{"compound": "Cu2K2MgSe4", "space_group": "No. 12", "method": "r2SCAN", "wavelength (dip in reflectance) [nm]": 680, "reflectance (dip in reflectance) [%]": 4}
{"compound": "Ca2Ga4IrRh3", "space_group": "No. 115", "method": "r2SCAN", "volume [Å³/atom]": 18.1}
{"compound": "AgY4Zn3", "space_group": "No. 123", "method": "r2SCAN", "interband ε2 (3 eV)": 12, "interband ε2 (5 eV)": 4.4}
{"compound": "BaF7MgMo", "space_group": "No. 14", "method": "r2SCAN+U", "electron density of states mass [m_e]": 27, "effective density of conduction states at 300 K [per cm³]": 3.6e+21, "distance to the next conduction band of its spin [eV]": 0.00, "hole density of states mass [m_e]": 35, "effective density of valence states at 300 K [per cm³]": 5.2e+21, "distance to the next valence band of its spin [eV]": 0.00}
{"compound": "MgRh8Y3", "space_group": "No. 160", "method": "r2SCAN", "elastic constant (C11) [GPa]": 263, "elastic constant (C12) [GPa]": 123, "elastic constant (C13) [GPa]": 111, "elastic constant (C33) [GPa]": 277, "elastic constant (C44) [GPa]": 58.9, "elastic constant (C14) [GPa]": -13.9}
{"compound": "C8H10F3N3O3", "space_group": "No. 2", "method": "r2SCAN+rVV10", "mean electron effective mass [m_e]": 6.90}
{"compound": "Bi2Ca3PdSn3", "space_group": "No. 189", "method": "r2SCAN+rVV10", "interband ε2 (0.5 eV)": 61, "interband ε2 (0.75 eV)": 30, "interband ε2 (1 eV)": 21, "interband ε2 (1.25 eV)": 14, "interband ε2 (1.5 eV)": 15, "interband ε2 (2 eV)": 16}
{"compound": "FeNiTa2", "space_group": "No. 38", "method": "r2SCAN", "nearest neighbours (Ta–Fe) [Å]": 2.48, "nearest neighbours (Ta–Ni) [Å]": 2.57}
{"compound": "C2OSe3Y6", "space_group": "No. 12", "method": "r2SCAN", "reflectance (450 nm) [%]": 27, "reflectance (550 nm) [%]": 28, "reflectance (633 nm) [%]": 24, "reflectance (650 nm) [%]": 22}
{"compound": "I2Li5S3Sb", "space_group": "No. 58", "method": "r2SCAN", "band centre from the valence band top (filled shells, I 5p) [eV]": -1.52}
{"compound": "Co2HO6Te", "space_group": "No. 1", "method": "r2SCAN+U", "electron density of states mass [m_e]": 12, "effective density of conduction states at 300 K [per cm³]": 1.1e+21, "distance to the next conduction band of its spin [eV]": 0.01, "hole mass [m_e]": 21, "hole density of states mass [m_e]": 23, "effective density of valence states at 300 K [per cm³]": 2.7e+21}
{"compound": "FeO5PaTl", "space_group": "No. 2", "method": "r2SCAN+U", "net magnetic moment [μB/atom]": 0.00}